First-principles data

With r2SCAN meta-GGA, we obtain for CaZrB4 (P6/mmm) a mean Ca Bader volume of 12.0 Å3, a mean Zr Bader volume of 11.7 Å3 and a mean B Bader volume of 10.9 Å3.
With r2SCAN meta-GGA, we obtain for tetragonal Ga2Rh4NiMn (P4/mmm) a mean Mn Bader volume of 9.9 Å3, a mean Ni Bader volume of 10.4 Å3, a mean Rh Bader volume of 16.1 Å3 and a mean Ga Bader volume of 11.0 Å3.
With r2SCAN meta-GGA, we obtain for tetragonal Nb2BaAs2 (I4/mmm) a mean Ba Bader volume of 26.4 Å3, a mean Nb Bader volume of 17.7 Å3 and a mean As Bader volume of 28.2 Å3.
With r2SCAN meta-GGA, we obtain for BiSc6Se5 (C2/m) a mean Bi Bader volume of 37.1 Å3, a mean Sc Bader volume of 11.8 Å3 and a mean Se Bader volume of 29.9 Å3.